First-principles data

Formula	Space group	Case	Theory	Remark	A_iso(¹⁷⁷Hf) [MHz]	¹⁷⁷Hf anisotropic hyperfine parameter b (A∥ = a + 2b) [MHz]
monoclinic HfO2	P21/c	S on O's site, charge -1, spin 1/2, on the O site with 3 Hf at a mean 2.08 Å, about C1 symmetry, nucleus: Hf with 6 O at 2.14 to 2.26 Å and 1 S at 2.39 Å, with the most spin	HSE06 hybrid DFT	hardly checked against measurements for such a metal; the orbital term is left out, and may be large; the isotropic part lacks core polarization	-26.5	6.30